the gas-phase reaction AlHCl2 → AlCl + HCl
functional: ωB97M(2)//PBE0-D3(BJ)
remark: the same calculation in ωB97M-V missed its lab check
molar reaction enthalpy at 298 K: 206.2 kJ mol⁻¹

bixbyite In2O3 (Ia-3, no. 206), Cr incorporated on the In sublattice (Cr_In), C2-symmetric In site, charge +1, 2 unpaired electrons, no free-carrier scattering, 1e20 defects/cm³, 300 K, relaxation-time approximation
functional: r2SCAN + T-matrix and Boltzmann transport
remark: this method missed its lab check on dopants that give free carriers; the defect's scattering is probably a little low; leaves out scattering by the defect's spin or reorientation
50% accumulation frequency of the lattice thermal conductivity: 1.5 THz
phonon mean free path at 50% cumulative thermal conductivity: 130 nm

inward diffusion of C at the Ru(10-10) surface, 1.4 C atoms/nm², from its most stable site up to 2.15 Å deep to that 2.15 to 4.3 Å deep
functional: rev-vdW-DF2 + harmonic transition-state theory
log₁₀(k/s⁻¹) at 200 °C: -10.1
log₁₀(k/s⁻¹) at 300 °C: -6.1
log₁₀(k/s⁻¹) at 400 °C: -3.3

cubic Laves phase SrPd2 (Fd-3m), r2SCAN structure
functional: r2SCAN + Boltzmann transport with a constant mean free path
remark: this method missed its lab check; the mean Hall coefficient's sign depends on the scattering that is assumed
ordinary RH (295 K, B → 0): -17.0 ×10⁻¹⁰ m³/C

aqueous cleavage of the Si-O bond of Si(OH)2-O in the ring Si(OH)2O(Si(OH)2O)3 (a cluster model of SiO2) by HF2⁻, microsolvated by 3 extra waters, 1 mol/L etchant, associative route
functional: ωB97M-V/SMD//B3LYP-D4
remark: this method missed its lab check
third-intermediate (adduct) electronic energy relative to the reactants at infinite separation: -66.7 kJ mol⁻¹
electronic energy of the fourth transition state (Si–O bond breaking) with respect to the isolated reactants: -73.8 kJ mol⁻¹
ΔE_elec of the product complex vs. separated reactants: -100.6 kJ mol⁻¹

α-Al2O3 (R-3c, no. 167), Be incorporated on the Al sublattice (Be_Al), charge +1, C1 but nearly C3 symmetry, local vibrational mode: the highest of 2
functional: PBEsol at r2SCAN's lattice
remark: its lab check passed, but had no case like this; may lie within the host's longitudinal optical band
harmonic frequency ω: 897 cm⁻¹

β-Si3N4(0001) surface terminated with 6.0 NH2 and 6.0 NH per nm², band of the C-H stretch of CH3 bonded to N (the highest in wavenumber of 3 such; one mode per cell) at the reacting site after the step N-H* + SiMe2(NMe2)2 → N-SiMe(NMe2)2* + CH4, 1.5 nm² supercell
functional: r2SCAN+rVV10
remark: the product may have lower forms
mean length of the bonds involved in the stretch: 1.089 angstrom
Cartesian IFC between the bonded atoms in the bond direction: 30.7 eV/Å²

wurtzite Zn0.67Mg0.33O with Sr on 8.33% of the cation sites, stress-free, one quasi-random Zn28Mg16Sr4O48 cell, uniform polarization reversal through the layered hexagonal structure
functional: LDA
remark: not checked against measurements
polarization reversal barrier: 68.4 meV per formula unit
ΔE between final and initial polarization states, E_final − E_initial, with dopants kept on their original sites: 1.3 meV per formula unit
spontaneous polarization Ps (half the switched charge along c): 79.1 μC/cm²

InP (F-43m) with Se on 1.56% of the P sites (3.1×10²⁰ cm⁻³), periodic array of neutral dopants, at the undoped r2SCAN+rVV10 lattice, no spin-orbit coupling
functional: TASK on r2SCAN geometries
remark: not checked against measurements; the sampled k-points may miss some valleys
Fermi energy measured from the bottom of the conduction band in the dopant-free host with as many added electrons and a uniform neutralizing background: 0.643 eV

amorphous In-Ga-Zn oxide (In:Ga:Zn = 5:1:6), 6 Ga atoms, defect-free, quenched sample 4
functional: r2SCAN with semicore states
remark: such values missed their lab check; a learned potential made the glass
site-averaged absolute value of C_Q for ⁷¹Ga (all Ga sites): 17.3 MHz
site-averaged magnitude of the ⁷¹Ga NMR quadrupolar coupling C_Q (5 sites with 4 O in the first coordination shell): 18.6 MHz

monocation [Zn(HO2)(H2O)5]⁺ in water solution, octahedral, singlet, ligand bound by 1 O, protonated at O; ligand, in any protonation state: peroxide
functional: ωB97M-V/SMD//B3LYP-D4 with 12 explicit outer waters
combined IAO charge of all outer-sphere H2O molecules: 0.29 e

anatase TiO2 (I41/amd, no. 141), N-Al pair (N_O–Al_Ti), most stable geometry for each charge state
functional: HSE06
remark: not checked against measurements
trace of the relaxation volume tensor for q = +4, EF at the VBM: 17.8 Å3
relaxation volume ΔV_rel of the +4 charge state, Fermi energy at the conduction band edge: 17.0 Å3
linear strain dependence of the formation energy under in-plane biaxial tension on (001), defect charge +4, Fermi level pinned at the valence band edge: -129 meV/%
strain derivative of the defect formation energy for uniaxial stress along [100] (tensile strain positive), charge state +4, EF at the VBM, minimum over defect orientations: -127 meV/%
upper limit over orientations of the formation energy vs. tensile strain slope, uniaxial stress along [100], charge +4, Fermi energy at the valence band edge: 24 meV/%

N on O's site in amorphous In-Zn oxide (In:Zn = 5:1)
functional: HSE06
remark: a learned potential made the glass; not checked against measurements, and a related check on crystals missed; the sites that gave a value needn't be typical
σ(ΔE_rxn) over sites for filling V_O from ½N2 (q = +2 → -1, EF = EC): 0.55 eV
σ(ΔE_rxn) over sites for filling V_O from ½N2 (q = 0 → -1, EF = EC): 0.75 eV

hydroxylated monoclinic HfO2(-111) surface (2.3 terminal OH/nm², 2.3 bridging OH/nm²), N atom (in C9H24HfN3; bonded to 2 C and Hf) of the adsorbed product of the step O-H* + Hf(NEtMe)4 → O-Hf(NEtMe)3* + HNEtMe, surface coverage 0.76 nm⁻²
functional: r2SCAN on r2SCAN+rVV10 geometries
remark: the product may have lower forms
net Bader charge of the nitrogen atom in the ground state: -1.30 e
net Bader charge of the core-ionized nitrogen atom, core-hole charge included: -1.20 e
adsorbate's uptake of Bader electrons in response to core ionisation (overstates the charge transfer): 0.20

gas-phase dissociative ionization e⁻ + HfCp2F2 → HfCp2F⁺ + F + 2 e⁻
functional: B2GP-PLYP-D3(BJ)//ωB97X-D3(BJ)
remark: not checked against measurements
thermodynamic energy threshold E_thr at 0 K: 12.05 eV

tetragonal BaTiO3(001) thin film (space group P4mm) with palladium (001) top and bottom electrodes shorted together, 16 cation planes thick, ending in TiO2 below and BaO above, fcc Pd strained to fit the film, abrupt single-domain model, polarized toward the top interface, planes counted from the interface that the polarization points away from
functional: r2SCAN+rVV10
remark: not checked against measurements
average atoms-in-molecules (AIM) charge per cation in cation layer 13: 2.28 e
average atoms-in-molecules (AIM) charge per cation in cation layer 14: 1.57 e
average atoms-in-molecules (AIM) charge per cation in cation layer 15: 2.27 e
average atoms-in-molecules (AIM) charge per cation in cation layer 16: 1.51 e

bare (110) face of molybdenum, inhibitor layer of butanoic acid (bound by nPrCOOH → C4H7O* + O* + ½ H2), 1.54 nm² surface unit cell
functional: RPBE//r2SCAN+rVV10
remark: r2SCAN+rVV10 missed its lab check on layers' densities and losses; the first product reacted further
θ_sat, until sites run out or further molecules gain over 1.9 eV less than the first: 3.9 molecules per nm²

gaseous TaClBr⁺, triplet, cation of: bromochlorotantalum
functional: ωB97X-D3(BJ)
harmonic frequency ω_1 (of 3 modes, lowest first): 76 cm⁻¹
harmonic frequency ω_2 (of 3 modes, lowest first): 324 cm⁻¹
harmonic frequency ω_3 (of 3 modes, lowest first): 468 cm⁻¹

Sc,Nb-codoped polar orthorhombic Hf0.5Zr0.5O2 (Pca2₁) with 12.5% Sc and 12.5% Nb on the cation sites, 0 GPa, Hf12Zr12Sc4Nb4O64 quasirandom supercell, single configuration
functional: HSE06
remark: not checked against measurements
orientationally averaged ε∞: 4.68

adsorbate-free W (110) facet, F atom (bonded to Si, and to W of the surface; F-Si 1.84 Å, F-surface W 2.12 Å; one of 2 alike) of intact adsorbed SiF4, surface coverage 0.88 nm⁻²
functional: r2SCAN on r2SCAN+rVV10 geometries
remark: partly dissociated, with a bond stretched by over 18%; at best metastable, as a reacted form is lower
net Bader charge of the fluorine atom in the ground state: -0.82 e
net Bader charge of the core-ionized fluorine atom, core-hole charge included: -0.10 e
adsorbate's uptake of Bader electrons in response to core ionisation (overstates the charge transfer): 0.50

the reaction cyclo[CH(SiI)CHCHCHCH]* → cyclo[CH(Si)CHCHCHCH]* + I* on Co/Si-terminated CoSi(100)
functional: harmonic transition-state theory on optB88-vdW//rev-vdW-DF2
remark: the same calculation in rev-vdW-DF2 missed its lab check on barriers
log10 of the rate constant of the forward reaction in s⁻¹ at 200 °C: 6.0
log10 of the rate constant of the forward reaction in s⁻¹ at 300 °C: 7.4
log10 of the rate constant of the forward reaction in s⁻¹ at 400 °C: 8.3
log10(k_rev/s⁻¹) at 300 °C, per site at unit coverages: 9.4

an O vacancy in amorphous Ga-Zn oxide (Ga:Zn = 1:5), 150-atom sample no. 6
functional: r2SCAN + transition-state theory
remark: a learned potential made the glass; not checked against measurements; corrected for the glass's own relaxation
log10 of the defect diffusion coefficient in cm²/s for charge state +2 at 100 °C: -18.2
log10 of the defect diffusion coefficient in cm²/s for charge state +2 at 200 °C: -14.7
log10 of the defect diffusion coefficient in cm²/s for charge state +2 at 300 °C: -12.4
log10 of the defect diffusion coefficient in cm²/s for charge state +2 at 400 °C: -10.8

diamond cubic Si (Fd-3m, no. 227), Y interstitial (Y_i), most stable geometry for each charge state
functional: HSE06
remark: the spin is unsure
defect relaxation volume for q = 0: 20.1 Å3
biaxial strain coefficient of the formation energy, (001) plane, tensile strain positive, charge state q = 0: -155 meV/%
strain coefficient of the formation energy for uniaxial stress along [110], tension positive, charge state q = 0: -72 meV/%

a-Ta2O5 slab with 4.7 surface OH per nm², H2O adsorbed on a full inhibitor layer of acetylacetone (enol) (bound by Hacac + OH* → C5H7O2* + H2O; 3.1 per nm²), 1.27 nm² surface unit cell
functional: transition-state theory on rev-vdW-DF2//r2SCAN+rVV10
remark: r2SCAN+rVV10 missed its lab check on layers' densities and losses; one patch of a glass that a learned potential made; the slab has a lower form
activation energy for molecular desorption from the Arrhenius equation at 250 °C: 0.38 eV
log10 k_des (k_des in s⁻¹) for desorption of the intact molecule at 150 °C: 10.8
log10 k_des (k_des in s⁻¹) for desorption of the intact molecule at 250 °C: 11.7
log10 k_des (k_des in s⁻¹) for desorption of the intact molecule at 350 °C: 12.3
log10 k_des (k_des in s⁻¹) for desorption of the intact molecule at 450 °C: 12.7

clean m-ZrO2(-111), N atom (in C3H10NSi; bonded to H and Si, and to 2 Zr of the surface) of reacted SiMe3(NHSiMe3) (split into C3H9Si (on O) and C3H10NSi (on Zr)), surface coverage 0.75 nm⁻²
functional: r2SCAN on r2SCAN+rVV10 geometries
remark: other products may be lower
net Bader charge of the nitrogen atom in the ground state: -1.77 e
net Bader charge of the core-ionized nitrogen atom, core-hole charge included: -1.47 e
adsorbate's uptake of Bader electrons in response to core ionisation (overstates the charge transfer): 0.28

gaseous Ir(EtCp), name: (ethylcyclopentadienyl)iridium
functional: CCSD(T)//ωB97X-D3(BJ)
remark: not checked against measurements
VIE: 6.36 eV
adiabatic IE: 6.25 eV
EA_vert: 1.10 eV
EA (adiabatic): 1.22 eV
VDE (anion): 1.36 eV

V in place of Nb at the 180° domain wall on (11-20) in R3c LiNbO3, the Y wall, charge 0, defect at (0, 0, 0) of the non-polar parent's rhombohedral cell, one defect per 82 Å² of wall
functional: r2SCAN+rVV10
shortest bond distance around V at the energetically preferred domain-wall site: 1.71 angstrom
AIM charge of V (Bader partitioning) at its optimal site at the domain wall: 2.35 e
shortest V bond length in the preferred domain: 1.72 angstrom
Bader atomic charge of V in the domain where it is most stable: 2.35 e

coherent epitaxial Ru film on Hf(0001)
functional: r2SCAN+rVV10
in-plane biaxial strain relative to the film's own bulk hcp (0001) (positive = tensile): 18.2 %

a (001) superlattice of perovskite SrTiO3 and BaZrO3, 2 and 2 cation planes in turn, stress-free
functional: LDA
remark: not checked against measurements
ΔE vs. 0.5 SrTiO3 (perovskite) + 0.5 BaZrO3 (perovskite): 137.5 meV per formula unit

hydrogen interstitial (H_i) in a-In-Ga-Zn-O with In:Ga:Zn = 1:1:4, structure 5, 156 atoms per cell
functional: HSE06 (relaxed in HSE06) + transition-state theory with r2SCAN prefactors
remark: a learned potential made the glass; the activation energy is too high, to judge by measurements
log10 of the defect diffusion coefficient in cm²/s for charge state +1 at 100 °C: -18.7
log10 of the defect diffusion coefficient in cm²/s for charge state +1 at 200 °C: -14.8
log10 of the defect diffusion coefficient in cm²/s for charge state +1 at 300 °C: -12.3
log10 of the defect diffusion coefficient in cm²/s for charge state +1 at 400 °C: -10.6

amorphous InGaZnO4 of low density (5.24 g/cm³), O atom (bonded to 1 In, 2 Ga and 1 Zn; to 1 In, 1 Ga and 1 Zn without the defect; 3.38 Å from the defect) at an O vacancy (charge 0; the missing O was bonded to 1 In, 2 Ga and 1 Zn; nearest metals Zn at 1.7 Å, Ga at 1.8 Å, Ga at 1.9 Å, In at 2.5 Å and Zn at 3.7 Å)
functional: LAK on r2SCAN geometries
remark: such values missed their lab check; a learned potential made the glass
¹⁷O NMR quadrupolar coupling parameter C_Q: -1.58 MHz

charge-compensated Gd-doped tetragonal ZrO2 (P42/nmc) with Gd on 18.8% of cation sites and vacancies on 4.69% of O sites, 0 GPa, Zr26Gd6O61 quasirandom supercell, single configuration
functional: PBEsol
remark: not checked against measurements; nearer to cubic than to tetragonal
pseudocubic lattice parameter, shortest axis: 5.138 angstrom
intermediate pseudo-cubic cell parameter: 5.146 angstrom
length of the longest pseudocubic cell edge: 5.146 angstrom